* Si vacancy decorated with 3 H atoms near the interface of Si₄O₅N₂ on Si(001), 1.0 Å into the Si from interface 1: r2SCAN (remark: one site in one model; a nearby site is lower; a lower state of another sort isn't counted; not checked against measurements) −ΔE for the capture of 3 free H atoms, with q = -1 before and after capture 8.94 eV
* V_Si–3H near the a-SiO₂/a-InGaZnO₄ interface, 1.8 Å into the amorphous SiO2 from interface 1: r2SCAN (remark: one site in one model; includes a wider rearrangement of the stack; not checked against measurements) −ΔE for the capture of 3 free H atoms, with q = +2 before and after capture 12.44 eV, −ΔE for the capture of 3 free H atoms, with q = +1 before and after capture 12.66 eV, −ΔE for the capture of 3 free H atoms, with q = 0 before and after capture 13.08 eV, binding energy against dissociation into 3 free H atoms (positive = bound), at EF = EV of amorphous InGaZnO₄ 12.70 eV
* a C vacancy with added 3 H near the interface of SiO2 on the polar faces of 4H-SiC, 3.8 Å into the 4H-SiC from interface 1, the Si face, (0001), of 4H-SiC against SiO2: HISS (remark: one site in one model; not checked against measurements) −ΔE for the capture of 3 free H atoms, with q = +2 before and after capture 5.17 eV, −ΔE for the capture of 3 free H atoms, with q = +1 before and after capture 7.86 eV, −ΔE for the capture of 3 free H atoms, with q = 0 before and after capture 7.45 eV, −ΔE for the capture of 3 free H atoms, with q = -1 before and after capture 7.49 eV, binding energy (positive if bound) relative to 3 free H atoms (Fermi level at the VBM of 4H-SiC) 6.40 eV, binding energy (positive if bound) relative to 3 free H atoms (Fermi level at mid-gap of 4H-SiC) 7.86 eV